First-principles data

At the r²SCAN+rVV10 level, C<sub>12</sub>H<sub>17</sub>Cl<sub>3</sub>N<sub>2</sub>Pd (space group P-1, No. 2) shows a minimum H–C interatomic distance of 1.08 angstrom, a minimum N–C interatomic distance of 1.28 angstrom, a NN C–C separation of 1.38 angstrom, a minimum C–Cl interatomic distance of 1.74 angstrom, a minimum N–Pd interatomic distance of 2.01 angstrom and a minimum Pd–Cl interatomic distance of 2.31 angstrom.

According to r2SCAN meta-GGA, LaSc<sub>2</sub>Pd<sub>4</sub>Al (space group R-3m, No. 166) has a minimum Pd–Al interatomic distance of 2.55 angstrom, a minimum Sc–Pd interatomic distance of 2.67 angstrom and a minimum La–Pd interatomic distance of 3.18 angstrom.

At the r2SCAN meta-GGA level, Mn<sub>2</sub>Ta<sub>9</sub>S<sub>6</sub> (space group P-62m, No. 189) shows a minimum Ta–S interatomic distance of 2.43 angstrom and a minimum Mn–Ta interatomic distance of 2.49 angstrom.

At the r2SCAN meta-GGA level, Ba<sub>4</sub>SnGe (space group C2/c, No. 15) shows a minimum Ba–Ge interatomic distance of 3.42 angstrom and a minimum Ba–Sn interatomic distance of 3.62 angstrom.

According to r2SCAN meta-GGA, WCo<sub>2</sub>Rh (space group Ama2, No. 40) has a minimum W–Co interatomic distance of 2.53 angstrom, a minimum W–Rh interatomic distance of 2.55 angstrom and a minimum Co–Rh interatomic distance of 2.56 angstrom.

At the r²SCAN+rVV10 level, CsTl<sub>2</sub>AgBr<sub>4</sub> (space group Cmcm, No. 63) shows a minimum Ag–Br interatomic distance of 2.69 angstrom, a minimum Tl–Br interatomic distance of 3.20 angstrom and a minimum Cs–Br interatomic distance of 3.60 angstrom.

At the r2SCAN meta-GGA level, NaYCu<sub>2</sub>Sb<sub>2</sub> (space group P-3m1, No. 164) shows a minimum Cu–Sb interatomic distance of 2.54 angstrom, a minimum Y–Cu interatomic distance of 3.11 angstrom and a minimum Na–Sb interatomic distance of 3.34 angstrom.

According to r²SCAN+rVV10, YScAsTe (space group R3m, No. 160) has a minimum Sc–As interatomic distance of 2.69 angstrom, a minimum Y–As interatomic distance of 2.86 angstrom and a minimum Sc–Te interatomic distance of 3.00 angstrom.

At the r2SCAN meta-GGA level, ZnO (space group Pm-3n) shows a minimum Zn–O interatomic distance of 1.97 angstrom.

According to r2SCAN meta-GGA, AmCm<sub>3</sub>Zr<sub>4</sub>O<sub>14</sub> (space group R-3m, No. 166) has a minimum Zr–O interatomic distance of 2.09 angstrom, a minimum Am–O interatomic distance of 2.30 angstrom and a minimum Cm–O interatomic distance of 2.31 angstrom.

At the r2SCAN meta-GGA level, Na2GeP2 (space group Ibam) shows a minimum Ge–P interatomic distance of 2.34 angstrom and a minimum Na–P interatomic distance of 2.86 angstrom.

According to r2SCAN meta-GGA, Li<sub>2</sub>AgAsS<sub>4</sub> (space group I-42m, No. 121) has a minimum As–S interatomic distance of 2.18 angstrom, a minimum Li–S interatomic distance of 2.40 angstrom and a minimum Ag–S interatomic distance of 2.58 angstrom.

According to r2SCAN meta-GGA, Hf<sub>3</sub>NiAu<sub>2</sub>Zn<sub>3</sub> (space group P-62m, No. 189) has a minimum Ni–Zn interatomic distance of 2.49 angstrom, a minimum Au–Zn interatomic distance of 2.70 angstrom and a minimum Hf–Ni interatomic distance of 2.71 angstrom.

At the r2SCAN meta-GGA level, La<sub>2</sub>Pd<sub>2</sub>SnP (space group P-6m2, No. 187) shows a minimum Pd–P interatomic distance of 2.56 angstrom, a minimum Pd–Sn interatomic distance of 2.56 angstrom and a minimum La–Pd interatomic distance of 3.20 angstrom.

At the r²SCAN+rVV10 level, trigonal SrHgNpBr6 (space group No. 149) shows a minimum Np–Br interatomic distance of 2.78 angstrom, a minimum Sr–Br interatomic distance of 3.05 angstrom and a minimum Hg–Br interatomic distance of 3.43 angstrom.

At the r2SCAN meta-GGA level, Sr<sub>3</sub>ScSn<sub>12</sub> (space group P4/mmm, No. 123) shows a minimum Sc–Sn interatomic distance of 3.23 angstrom, a NN Sn–Sn separation of 3.23 angstrom and a minimum Sr–Sn interatomic distance of 3.40 angstrom.

At the r2SCAN meta-GGA level, ScCu<sub>4</sub>Zn<sub>2</sub>Al (space group R-3m, No. 166) shows a minimum Cu–Al interatomic distance of 2.45 angstrom, a minimum Cu–Zn interatomic distance of 2.52 angstrom and a minimum Sc–Cu interatomic distance of 2.67 angstrom.

At the r2SCAN meta-GGA level, Ta<sub>5</sub>Rh (space group P4/mmm, No. 123) shows a minimum Ta–Rh interatomic distance of 2.79 angstrom and a NN Ta–Ta separation of 2.83 angstrom.

At the r²SCAN+rVV10 level, C<sub>6</sub>H<sub>7</sub>NO<sub>2</sub> (space group P-1, No. 2) shows a minimum H–O interatomic distance of 0.99 angstrom, a minimum C–H interatomic distance of 1.08 angstrom, a minimum C–N interatomic distance of 1.34 angstrom and a NN C–C separation of 1.38 angstrom.

According to r²SCAN+rVV10, C<sub>9</sub>H<sub>8</sub>N<sub>2</sub>O (space group P-1, No. 2) has a minimum H–N interatomic distance of 1.02 angstrom, a minimum C–H interatomic distance of 1.08 angstrom, a minimum C–O interatomic distance of 1.23 angstrom and a minimum C–N interatomic distance of 1.32 angstrom.

At the r2SCAN meta-GGA level, Ce<sub>2</sub>HfGeN<sub>5</sub> (space group Cmc2<sub>1</sub>, No. 36) shows a minimum Ge–N interatomic distance of 1.87 angstrom, a minimum Hf–N interatomic distance of 2.10 angstrom and a minimum Ce–N interatomic distance of 2.36 angstrom.

According to r2SCAN meta-GGA, La<sub>2</sub>Pd<sub>4</sub>ZnSn<sub>3</sub> (space group P-4m2, No. 115) has a minimum Pd–Sn interatomic distance of 2.61 angstrom, a minimum Pd–Zn interatomic distance of 2.61 angstrom and a minimum La–Pd interatomic distance of 3.45 angstrom.

At the r²SCAN+U level, Mg<sub>5</sub>FeO<sub>6</sub> (space group C2/m, No. 12) shows a minimum Mg–O interatomic distance of 2.06 angstrom and a minimum Fe–O interatomic distance of 2.14 angstrom.

At the r2SCAN meta-GGA level, Ca<sub>2</sub>Pt<sub>4</sub>AgSb<sub>3</sub> (space group P-4m2, No. 115) shows a minimum Pt–Sb interatomic distance of 2.53 angstrom, a minimum Pt–Ag interatomic distance of 2.68 angstrom and a minimum Ca–Pt interatomic distance of 3.43 angstrom.

According to r2SCAN meta-GGA, YScZnGa (space group F-43m, No. 216) has a minimum Sc–Zn interatomic distance of 2.99 angstrom, a minimum Y–Ga interatomic distance of 2.99 angstrom and a minimum Y–Zn interatomic distance of 2.99 angstrom.

At the r2SCAN meta-GGA level, AgCuPdO<sub>4</sub> (space group Imma, No. 74) shows a minimum Cu–O interatomic distance of 1.91 angstrom, a minimum Pd–O interatomic distance of 2.01 angstrom and a minimum Ag–O interatomic distance of 2.17 angstrom.

According to r²SCAN+U+rVV10, RbInCrBr<sub>6</sub> (space group P312, No. 149) has a minimum Cr–Br interatomic distance of 2.52 angstrom, a minimum In–Br interatomic distance of 2.87 angstrom and a minimum Rb–Br interatomic distance of 3.36 angstrom.

At the r2SCAN meta-GGA level, Sr<sub>4</sub>ZnIn<sub>3</sub> (space group P4/mmm, No. 123) shows a minimum Sr–Zn interatomic distance of 3.41 angstrom and a minimum Sr–In interatomic distance of 3.49 angstrom.

At the r2SCAN meta-GGA level, CaCoGa<sub>3</sub> (space group C2/m, No. 12) shows a minimum Co–Ga interatomic distance of 2.39 angstrom, a NN Ga–Ga separation of 2.40 angstrom and a minimum Ca–Ga interatomic distance of 3.05 angstrom.

At the r2SCAN meta-GGA level, Ba(IO<sub>3</sub>)<sub>2</sub>·H<sub>2</sub>O (space group C2/c, No. 15) shows a minimum H–O interatomic distance of 0.97 angstrom, a minimum I–O interatomic distance of 1.80 angstrom and a minimum Ba–O interatomic distance of 2.69 angstrom.

According to r2SCAN meta-GGA, W2RhPt2 (space group C2/m) has a NN Pt–Pt separation of 2.73 angstrom, a NN Rh–Rh separation of 2.73 angstrom and a NN W–W separation of 2.73 angstrom.

At the r2SCAN meta-GGA level, La2NiGe2 (space group C2/m) shows a minimum Ni–Ge interatomic distance of 2.42 angstrom and a minimum La–Ge interatomic distance of 3.07 angstrom.